First-principles data

crystal, symmetry, case, functional, remark, result
Y6Ru5Ag, -, "slab cut parallel to the (001) plane, film thickness ~7 Å, {110}-oriented with respect to the parent cubic axes", HISS, -, density of states within about 0.2 eV of the Fermi energy 0.635 states/eV per atom
NbF4, I4/mmm, "isolated sheet, 2L", r²SCAN+rVV10, "doubtful: the average over energy may be far from the value at the Fermi level itself, and can even change the other way", density of states within about 0.2 eV of the Fermi energy 0.345 states/eV per atom
Ta2Nb5, R-3m, -, DFT (PBEsol), -, density of states within about 0.2 eV of the Fermi energy 1.401 states/eV per atom; polycrystalline shear modulus in the Voigt-Reuss-Hill approximation 42.19 GPa; VRH Young's modulus 117.8 GPa; c11 241.6 GPa; c12 159.9 GPa; c13 165.3 GPa
Sc2ZrO(10-10) slab, P6_3/mmc, slab thickness = 5.4 Å, hybrid DFT (HSE06), "doubtful: the average over energy may be far from the value at the Fermi level itself, and can even change the other way", density of states within about 0.2 eV of the Fermi energy 0.831 states/eV per atom
Au2Sb(0001) slab, P6_3/mmc, slab thickness = 17.1 Å, r²SCAN+SOC, -, density of states within about 0.2 eV of the Fermi energy 0.449 states/eV per atom
ZrIn3, I4/mmm, -, DFT-LDA, -, density of states within about 0.2 eV of the Fermi energy 0.363 states/eV per atom; mean magnitude of the group velocity on the Fermi surface 6.282 10⁵ m/s
Ti3TaGa2C2, P3m1, -, DFT (r2SCAN), -, density of states within about 0.2 eV of the Fermi energy 0.359 states/eV per atom
Co2PtNi2, -, "slab cut parallel to the (001) plane, thickness ≈ 8 Å, indexed as {110} in the underlying tetragonal cell, Pd substituted for the outermost Co", HISS, -, density of states within about 0.2 eV of the Fermi energy 0.220 states/eV per atom; spin polarisation in the vicinity of the Fermi level -2.39 %; largest local magnetic moment (spin contribution) 2.310 μ_B
NiAs-type IrSb(11-20) slab, -, slab thickness = 10.0 Å, r²SCAN+SOC, -, density of states within about 0.2 eV of the Fermi energy 0.500 states/eV per atom
Ag8Cu, C2/m, "(100) surface, 8.7 Å film", vdW-DF3-opt2, doubtful, density of states within about 0.2 eV of the Fermi energy 0.308 states/eV per atom
NaPdTl2F6, I4/mmm, "(100) surface, 8.9 Å film", r²SCAN+SOC, -, density of states within about 0.2 eV of the Fermi energy 0.519 states/eV per atom
Sc4AsTe4, C2/m, -, hybrid DFT (HSE06), -, density of states within about 0.2 eV of the Fermi energy 0.270 states/eV per atom
Ti2NAs(11-20) slab, R3m, slab thickness = 9.4 Å, DFT (PBEsol), -, density of states within about 0.2 eV of the Fermi energy 0.476 states/eV per atom
MgHfSn2, R-3m, -, HSE12, -, density of states within about 0.2 eV of the Fermi energy 0.303 states/eV per atom; mean magnitude of the group velocity on the Fermi surface 9.947 10⁵ m/s
Mg4AgIn5, P4/mmm, "(110) surface, 6.8 Å film", DFT (PBEsol), doubtful, density of states within about 0.2 eV of the Fermi energy 0.490 states/eV per atom
PtAg3(100) slab, I4/mmm, slab thickness = 4.0 Å, hybrid DFT (HSE06), -, density of states within about 0.2 eV of the Fermi energy 0.347 states/eV per atom
C40 VSi2(11-20) slab, -, slab thickness = 5.3 Å, DFT (PBEsol), -, density of states within about 0.2 eV of the Fermi energy 0.821 states/eV per atom
ThCr2Si2-type BaRu2As2(101) slab, -, slab thickness = 11.8 Å, DFT (PBEsol), -, density of states within about 0.2 eV of the Fermi energy 0.671 states/eV per atom
V4Rh5, I4/mmm, -, hybrid DFT (HSE06), -, density of states within about 0.2 eV of the Fermi energy 0.804 states/eV per atom
RhPdO2 delafossite, -, -, MS-PBEl, -, density of states within about 0.2 eV of the Fermi energy 0.130 states/eV per atom
TiNbMo4(100) slab, Cmmm, slab thickness = 8.9 Å, SG4, -, density of states within about 0.2 eV of the Fermi energy 0.888 states/eV per atom
ZrCo4Ge6, I-42m, "(001) surface, 12.8 Å film", HISS, -, density of states within about 0.2 eV of the Fermi energy 0.273 states/eV per atom
Sr3RhIn3Sn2, P-62m, "(10-10) surface, 6.7 Å film", HISS, -, density of states within about 0.2 eV of the Fermi energy 0.879 states/eV per atom
TiNbMo2(110) slab, Fm-3m, slab thickness = 8.9 Å, MS-PBEl, -, density of states within about 0.2 eV of the Fermi energy 1.043 states/eV per atom